Computed values

- originally adsorbate-free Ge(100) with buckled dimer rows in p(2×2) order, with 7.8 H nm⁻² added by adsorption, reaction H(g) → H(surface), in-plane supercell area: 1.28 nm2: RPBE//r²SCAN+rVV10 (remark: r2SCAN+rVV10 missed its lab check on metals; a rebuilt layer, which a real surface needn't reach) cumulative average reaction energy up to this coverage, starting from zero -2.57 eV
- Ni(111) surface carrying 9.6 adsorbed chlorine atoms per nm², with no termination before adsorption, reaction HCl(g) → Cl(surface) + 1/2 H2(g), in-plane supercell area: 0.62 nm2: r²SCAN+rVV10 (remark: this method missed its lab check) cumulative average reaction energy up to this coverage, starting from zero -1.07 eV
- (101)-oriented α-cristobalite SiO$_{2}$ whose surface, originally holding 4.9 F/nm², has lost 1.8 O/nm² and gained 2 F for every O lost, reaction O(surface) + F2(g) → 2 F(surface) + 1/2 O2(g), in-plane supercell area: 1.63 nm2: HSE06//r²SCAN+rVV10 (remark: not checked against measurements) cumulative average reaction energy up to this coverage, starting from zero -3.78 eV
- diamond (100) surface, initially bare with (2×1) symmetric dimers, with 15.8 × 10¹⁴ F atoms/cm² adsorbed, reaction 1/2 F2(g) → F(surface), in-plane supercell area: 1.01 nm2: HSE06//r²SCAN+rVV10 (remark: r2SCAN+rVV10 missed its lab check on metals; r2SCAN+rVV10's magnetism here may be an artefact) cumulative average reaction energy up to this coverage, starting from zero -3.72 eV, mean differential reaction energy over the coverage step from 11.9 per nm² to this coverage -3.51 eV
- HCl/β-Ga$_{2}$O$_{3}$(010) (reconstructed, initially bare, HCl coverage 5.1 nm⁻²), reaction HCl(g) → HCl(surface, split or whole), in-plane supercell area: 1.37 nm2: HSE06//r²SCAN+rVV10 (remark: not checked against measurements; a rebuilt layer, which a real surface needn't reach) cumulative average reaction energy up to this coverage, starting from zero -1.87 eV, mean differential reaction energy over the coverage step from 2.9 per nm² to this coverage -1.34 eV
- Ag(100) surface carrying 3.0 adsorbed bromine atoms per nm², with no termination before adsorption, reaction HBr(g) → Br(surface) + 1/2 H2(g), in-plane supercell area: 1.33 nm2: rev-vdW-DF2//r²SCAN+rVV10 (remark: r2SCAN+rVV10 missed its lab check) cumulative average reaction energy up to this coverage, starting from zero -1.30 eV
- (10-10) surface of wurtzite ZnO with 1.5 HBr per nm² adsorbed on the bare surface, reaction HBr(g) → HBr(surface, split or whole), in-plane supercell area: 1.34 nm2: r²SCAN+rVV10 (remark: not checked against measurements) cumulative average reaction energy up to this coverage, starting from zero -2.56 eV, mean differential reaction energy over the coverage step from 0.7 per nm² to this coverage -2.70 eV
- initially clean a-InGaZnO$_{4}$ after O → 2 F exchange at 7.7 O sites per nm², reaction O(surface) + F2(g) → 2 F(surface) + 1/2 O2(g), in-plane supercell area: 1.16 nm2: RPBE//r²SCAN+rVV10 (remark: not checked against measurements; a rebuilt layer, which a real surface needn't reach; one patch of a glass that a learned potential made) cumulative average reaction energy up to this coverage, starting from zero -4.19 eV
- Al(110) surface carrying 2.2 adsorbed chlorine atoms per nm², with no termination before adsorption, reaction Cl(g) → Cl(surface), in-plane supercell area: 0.90 nm2: r²SCAN+rVV10 (remark: this method missed its lab check) cumulative average reaction energy up to this coverage, starting from zero -3.86 eV
- Cu(110) surface carrying 22.3 adsorbed fluorine atoms per nm², with no termination before adsorption, reaction HF(g) → F(surface) + 1/2 H2(g), in-plane supercell area: 0.72 nm2: RPBE//r²SCAN+rVV10 (remark: r2SCAN+rVV10 missed its lab check; a rebuilt layer, which a real surface needn't reach) cumulative average reaction energy up to this coverage, starting from zero 0.49 eV
- β-Si3N4(0001) with 6.0 OH and 6.0 NH per nm², after replacing 0.7 OH per nm² by F, reaction OH(surface) + 1/2 F2(g) → F(surface) + 1/2 O2(g) + 1/2 H2(g), 1.50 nm² cell: HSE06//r²SCAN+rVV10 (remark: not checked against measurements; the starting surface has a lower form) cumulative average reaction energy up to this coverage, starting from zero -0.65 eV
- NiAl(110) surface carrying 8.7 adsorbed nitrogen atoms per nm², with no adsorbates beforehand, reaction 1/2 N2(g) → N(surface), in-plane supercell area: 0.92 nm2: r²SCAN+rVV10 (remark: this method missed its lab check; a rebuilt layer, which a real surface needn't reach; r2SCAN+rVV10's magnetism here may be an artefact; this coverage is unstable against its neighbours, or a lower structure was missed) cumulative average reaction energy up to this coverage, starting from zero -0.43 eV, mean differential reaction energy over the coverage step from 4.3 per nm² to this coverage -0.53 eV
- W(110) surface carrying 3.5 adsorbed fluorine atoms per nm², with no termination before adsorption, reaction 1/2 F2(g) → F(surface), in-plane supercell area: 0.85 nm2: r²SCAN+rVV10 (remark: this method missed its lab check) cumulative average reaction energy up to this coverage, starting from zero -4.19 eV, mean differential reaction energy over the coverage step from 1.2 per nm² to this coverage -4.23 eV
- TiN(100) surface carrying 1.4 adsorbed bromine atoms per nm², with no adsorbates beforehand, reaction Br(g) → Br(surface), in-plane supercell area: 0.71 nm2: RPBE//r²SCAN+rVV10 (remark: not checked against measurements) cumulative average reaction energy up to this coverage, starting from zero -3.04 eV
- Pt(111) surface carrying 1.2 adsorbed chlorine atoms per nm², with no termination before adsorption, reaction 1/2 Cl2(g) → Cl(surface), in-plane supercell area: 0.80 nm2: r²SCAN+rVV10 (remark: this method missed its lab check; r2SCAN+rVV10's magnetism here may be an artefact) cumulative average reaction energy up to this coverage, starting from zero -1.68 eV
- originally bare AlN(10-10) in which 4.3 N per nm² were replaced by 3 F apiece, reaction N(surface) + 3/2 F2(g) → 3 F(surface) + 1/2 N2(g), in-plane supercell area: 0.93 nm2: RPBE//r²SCAN+rVV10 (remark: not checked against measurements; a rebuilt layer, which a real surface needn't reach) cumulative average reaction energy up to this coverage, starting from zero -12.13 eV